Calculated properties

| Compound | System | Functional | Remark | Result |
|---|---|---|---|---|
| SiH2 adsorbed on α-quartz SiO2(0001) with 9.7 geminal silanols per nm² | coverage 0.70 per nm², intact | r²SCAN+rVV10 | - | shortest bond from adsorbate Si to surface O 1.93 Å; largest change in Si-H bond length on adsorption -0.018 Å |
| SiMe3Cl adsorbed on amorphous InGaZnO4 with 6.9 OH per nm² | coverage 0.86 per nm², intact | r²SCAN+rVV10 | partly dissociated, with a bond stretched by over 18%; one small patch, and a learned potential made the glass; the surface is metastable, as it has a lower form; at best metastable, as a reacted form is lower in r2SCAN+rVV10 | shortest bond from adsorbate Si to surface O 1.86 Å; shortest hydrogen bond (O-H···Cl, from the surface's H to the acceptor) 1.98 Å; largest change in Si-Cl bond length on adsorption 0.561 Å; largest change in Si-C bond length on adsorption 0.014 Å |
| SiCl2 adsorbed on OH-terminated amorphous HfO2 (6.7 OH nm⁻²) | coverage 0.84 × 10¹⁴ cm⁻², molecular state | r²SCAN+rVV10 | one small patch, and a learned potential made the glass; a bond of the surface opens | shortest bond from adsorbate Si to surface O 1.67 Å; shortest hydrogen bond (O-H···Cl, from the surface's H to the acceptor) 2.20 Å; largest change in Si-Cl bond length on adsorption 0.230 Å |